Calculated properties

HSE06+SOC run on Bi3SbS6 (P21/m), holes finished: Seebeck coefficient (1e+18 cm⁻³ doping, 600 K) = 699 μV/K, Seebeck coefficient (1e+19 cm⁻³ doping, 600 K) = 501 μV/K, Seebeck coefficient (1e+20 cm⁻³ doping, 600 K) = 306 μV/K, Seebeck coefficient (1e+21 cm⁻³ doping, 600 K) = 128 μV/K
HSE06+SOC run on calcium pyrotantalate (No. 227), hole-type charge carriers finished: Seebeck coefficient (1e+18 cm⁻³ doping, 600 K) = 782 μV/K, Seebeck coefficient (1e+19 cm⁻³ doping, 600 K) = 584 μV/K, Seebeck coefficient (1e+20 cm⁻³ doping, 600 K) = 386 μV/K, Seebeck coefficient (1e+21 cm⁻³ doping, 600 K) = 194 μV/K
r²SCAN+SOC run on NaSr2IO6 (No. 14), hole-type charge carriers (remark: The holes are so heavy that they may hop rather than move in bands, which the calculation assumes) finished: Seebeck coefficient (1e+18 cm⁻³ doping, 600 K) = 852 μV/K, Seebeck coefficient (1e+19 cm⁻³ doping, 600 K) = 654 μV/K, Seebeck coefficient (1e+20 cm⁻³ doping, 600 K) = 455 μV/K, Seebeck coefficient (1e+21 cm⁻³ doping, 600 K) = 258 μV/K
HSE06+SOC run on C5H12CuIN2S (No. 2), hole-type charge carriers finished: Seebeck coefficient (1e+18 cm⁻³ doping, 600 K) = 752 μV/K, Seebeck coefficient (1e+19 cm⁻³ doping, 600 K) = 553 μV/K, Seebeck coefficient (1e+20 cm⁻³ doping, 600 K) = 356 μV/K, Seebeck coefficient (1e+21 cm⁻³ doping, 600 K) = 162 μV/K